{"compound": "CaSi₄Sr", "space_group": "I4̄m2", "method": "HSE06", "remark": "doubtful: it includes the strain energy of another functional's geometry", "enthalpy of formation [eV atom⁻¹]": -0.3}
{"compound": "HfPtS₆Zr", "space_group": "Cm", "method": "PET-OMAD-S (machine-learned potential)", "remark": "doubtful: it includes the strain energy of another functional's geometry", "enthalpy of formation [eV atom⁻¹]": -1.2}
{"compound": "VAu", "space_group": "Pmma", "method": "PET-OMAD-S (machine-learned potential)", "enthalpy of formation [eV atom⁻¹]": 0.0}
{"compound": "HgMg₂SeTe₃Zn", "space_group": "Amm2", "method": "LAK", "remark": "doubtful: it includes the strain energy of another functional's geometry", "enthalpy of formation [eV atom⁻¹]": -0.7}
{"compound": "Br₂H₃IS₃Th₃", "space_group": "Cm", "method": "MS0", "remark": "doubtful: it includes the strain energy of another functional's geometry", "enthalpy of formation [eV atom⁻¹]": -1.6}
{"compound": "BCCs", "space_group": "P6̄m2", "method": "LDA", "enthalpy of formation [eV atom⁻¹]": 0.6}
{"compound": "ZnYScAl", "space_group": "F-43m", "method": "SevenNet-0 (machine-learned potential)", "enthalpy of formation [eV atom⁻¹]": -0.4}
{"compound": "As₃HgMgPSi₂", "space_group": "P1", "method": "r²SCAN+rVV10", "remark": "doubtful: it includes the strain energy of another functional's geometry", "enthalpy of formation [eV atom⁻¹]": -0.2}
{"compound": "Yb2ScInO", "space_group": "P4/mmm", "method": "MACE-MPA-0 (machine-learned potential)", "enthalpy of formation [eV atom⁻¹]": -1.5}
{"compound": "Au₃Ba₂Pb", "space_group": "Pmm2", "method": "PBEsol+D3(BJ)", "enthalpy of formation [eV atom⁻¹]": -0.6}
{"compound": "AgCuIn₂Te₄", "space_group": "I4̄2m", "method": "PET-OMat-S (machine-learned potential)", "enthalpy of formation [eV atom⁻¹]": -0.3}
{"compound": "Al₂As₂B₂NP", "space_group": "P1", "method": "PBEsol", "enthalpy of formation [eV atom⁻¹]": -0.3}
{"compound": "AuMgNNi₂", "space_group": "P4/mmm", "method": "PET-OMat-S (machine-learned potential)", "enthalpy of formation [eV atom⁻¹]": -0.2}
{"compound": "Ba2MgS2Br2", "space_group": "I4/mmm", "method": "r²SCAN+D3(BJ)", "remark": "doubtful: it includes the strain energy of another functional's geometry", "enthalpy of formation [eV atom⁻¹]": -2.4}
{"compound": "Ga₃V", "space_group": "I4/mmm", "method": "PBEsol", "enthalpy of formation [eV atom⁻¹]": -0.2}
{"compound": "MgPt₂W", "space_group": "P4/mmm", "method": "SCAN+rVV10", "enthalpy of formation [eV atom⁻¹]": -0.7}
{"compound": "Ge₁₃Pb", "space_group": "I4̄m2", "method": "LDA", "remark": "doubtful: it includes the strain energy of another functional's geometry", "enthalpy of formation [eV atom⁻¹]": 0.1}
{"compound": "Ba₂O₆PSb", "space_group": "Fm3̄m", "method": "PBEsol", "enthalpy of formation [eV atom⁻¹]": -2.2}
{"compound": "Hg₂SeTe", "space_group": "Pmmn", "method": "PET-OMat-S (machine-learned potential)", "enthalpy of formation [eV atom⁻¹]": 0.0}
{"compound": "CaF₆Sn", "space_group": "P312", "method": "PET-MAD-S 1.6 (machine-learned potential)", "enthalpy of formation [eV atom⁻¹]": -3.3}
{"compound": "ScInN2", "space_group": "Pmm2", "method": "PET-OMat-S (machine-learned potential)", "enthalpy of formation [eV atom⁻¹]": -0.8}
{"compound": "Lu₃OZr", "space_group": "Pm3̄m", "method": "OFR2", "enthalpy of formation [eV atom⁻¹]": -1.1}
{"compound": "AgCuPbSe₄Zn", "space_group": "I4̄", "method": "LAK", "remark": "doubtful: it includes the strain energy of another functional's geometry", "enthalpy of formation [eV atom⁻¹]": -0.4}
{"compound": "Ga2IClBr4", "space_group": "P1", "method": "optB88-vdW", "remark": "doubtful: it includes the strain energy of another functional's geometry", "enthalpy of formation [eV atom⁻¹]": -1.0}
{"compound": "Hg₃Pb₂Te₅", "space_group": "I4̄m2", "method": "PBEsol", "enthalpy of formation [eV atom⁻¹]": -0.1}
{"compound": "C₄HfSi₂Ti", "space_group": "P3m1", "method": "PBEsol", "enthalpy of formation [eV atom⁻¹]": 0.0}
{"compound": "AsAuC₂Ta₄", "space_group": "P6̄m2", "method": "r²SCAN-L", "enthalpy of formation [eV atom⁻¹]": -0.5}
{"compound": "Al₂LaLuO₆", "space_group": "P3m1", "method": "r2SCAN", "enthalpy of formation [eV atom⁻¹]": -3.1}
{"compound": "Cu₅MoNbTi", "space_group": "P4/mmm", "method": "r2SCAN", "enthalpy of formation [eV atom⁻¹]": 0.1}
{"compound": "AlInSc₂", "space_group": "Fm3̄m", "method": "PET-OMat-S (machine-learned potential)", "enthalpy of formation [eV atom⁻¹]": -0.4}
{"compound": "Rh₂ScZr", "space_group": "Fm3̄m", "method": "PBEsol", "enthalpy of formation [eV atom⁻¹]": -0.9}
{"compound": "RbNa2CuO2", "space_group": "Pnnm", "method": "PBEsol", "enthalpy of formation [eV atom⁻¹]": -1.1}